Computed values

r2SCAN meta-GGA run on ordered Na0.5Li0.5Ta0.5Nb0.5O3 (space group R3) finished: elastic tensor component C44 = 59.20 GPa, highest Gamma-point phonon wavenumber of the calculated cell = 920.1 cm^-1, VRH Poisson's ratio = 0.260, longitudinal acoustic velocity (polycrystalline average) = 6.000 km/s, aggregate shear-wave velocity VS = 3.417 km/s, Debye temperature from elastic constants = 503.4 K
SCAN run on Ni4MoTi (space group F-43m), V_Ti⁰, 24-atom supercell, elemental reference states (remark: doubtful: it includes the strain energy of another functional's geometry) finished: E_form = 3.84 eV